Te substituting for Cl in Ag2ClF2 (Fddd) (1 in 6) was studied in PBEsol, where its N(E) within ~0.4 eV of EF equals 0.480 states/eV per atom.
Within r²SCAN, PdTeI (P42/mmc, tetragonal) is found to have a N(E) within ~0.4 eV of EF of 0.464 states/eV per atom.
Within LDA, a neutral O vacancy in Ag3O (P-31m) (24-atom cell) is found to have a N(E) within ~0.4 eV of EF of 0.161 states/eV per atom.
A neutral Mo vacancy defect (Va_Mo) in NbV2Mo (P4/mmm, tetragonal) (32-atom cell) was studied in GAM, where its N(E) within ~0.4 eV of EF equals 1.364 states/eV per atom.
A neutral Nb-on-Rh antisite in Nb6FeRh (Pm-3) (32-atom cell) was studied in HSE06, where its N(E) within ~0.4 eV of EF equals 0.573 states/eV per atom.
La6TaO12 (R-3, rhombohedral) was studied in PBEsol, where its N(E) within ~0.4 eV of EF equals 0.845 states/eV per atom.
Within rMS-RPBEl, Nb6Mo5Ti (Immm, orthorhombic) is found to have a N(E) within ~0.4 eV of EF of 0.895 states/eV per atom.
A Si-on-Ga substitution (Si_Ga) in UPtGa (P-62m, hexagonal) (16.7% Si) was studied in PBEsol, where its N(E) within ~0.4 eV of EF equals 1.799 states/eV per atom, its spin polarisation of the electronic states near the Fermi level equals 68.59 %, its total spin moment ms of the cell equals 12.69 μ_B and its largest single-site spin moment (m_max) equals 1.837 μ_B.
A neutral C vacancy defect (Vac_C) in Hf4AuC2S (P-6m2, hexagonal) (32-atom cell) was studied in HSE06, where its N(E) within ~0.4 eV of EF equals 0.368 states/eV per atom.
Within mBEEF, Sn5Se7 (C2/m) (remark: doubtful) is found to have a N(E) within ~0.4 eV of EF of 0.224 states/eV per atom.
Within PBEsol, a neutral In vacancy defect (Vac_In) in InTe-II (32-atom cell) is found to have a N(E) within ~0.4 eV of EF of 0.408 states/eV per atom.
Sc2IrCu (Fm-3m, cubic) was studied in vdW-DF3-opt2, where its N(E) within ~0.4 eV of EF equals 0.613 states/eV per atom.